DFT results

- tetragonal Pt4SiH2 (P4/mmm, tetragonal), element: H, at: M: a learned potential, harmonic, on a structure that the potential relaxed and DFT didn't minimum optical mode frequency at Γ from a machine-learning force field (MLFF, imaginary modes negative) 73 cm⁻¹, ML-potential frequency of the top Gamma-point phonon excluding the LO shift 764 cm⁻¹, lowest phonon frequency at cell-doubling wavevectors from a machine-learning potential (negative if imaginary) 13 cm⁻¹, largest imaginary phonon frequency from a machine-learning potential (given as negative, 0 if none) 0 cm⁻¹, MLIP maximum phonon frequency 770 cm⁻¹, first moment of the normalised phonon DOS from a machine-learned potential 290 cm⁻¹
- cubic Cs2LiScCl6 (Fm-3m, cubic): r2SCAN+rVV10 (remark: without LO-TO splitting) highest optical phonon frequency at Γ 305 cm⁻¹